Crystal; Symmetry; Case; Theory; Remark; Result
KCu4S3; P4/mmm, No. 123; under biaxial strain of +2% in the (001) plane; HSE; doubtful: the k-mesh, or the interpolation on it, may be too coarse; "average DOS within approximately ±0.2 eV of the Fermi level 0.351 states/eV per atom; E_strained − E_unstrained 2.021 meV per atom; average in-plane stress (tensile positive) 0.723 GPa"
TaW3; Immm; -1.5% biaxial strain in the (100) plane; EV93; -; "average DOS within approximately ±0.2 eV of the Fermi level 0.356 states/eV per atom; average electron speed at the Fermi level 7.731 10⁵ m/s"
FeCo2Ni; P4/mmm, No. 123; lattice fixed to that of WCo2Ni; MS1; -; "average DOS within approximately ±0.2 eV of the Fermi level 0.710 states/eV per atom; average electron speed at the Fermi level 4.175 10⁵ m/s; spin polarisation in the vicinity of the Fermi level -62.18 %; maximum site-projected spin moment 2.906 μ_B"
MgNi2Al; P4/mmm, No. 123; -; mBEEF; -; "average DOS within approximately ±0.2 eV of the Fermi level 0.497 states/eV per atom; average electron speed at the Fermi level 4.958 10⁵ m/s"
Ba2CaTaO6; C2/m, No. 12; under biaxial strain of -1% in the (001) plane; BLYP; -; average DOS within approximately ±0.2 eV of the Fermi level 0.952 states/eV per atom
Ir3Rh; I4/mmm, No. 139; -; GGA-PBEsol; -; "average DOS within approximately ±0.2 eV of the Fermi level 0.997 states/eV per atom; average electron speed at the Fermi level 5.608 10⁵ m/s"
Zr2CdC; P63/mmc, No. 194; -; HSE; -; average DOS within approximately ±0.2 eV of the Fermi level 0.447 states/eV per atom
CaAuZn2Ga; I4mm; -; rSCAN; -; average DOS within approximately ±0.2 eV of the Fermi level 0.438 states/eV per atom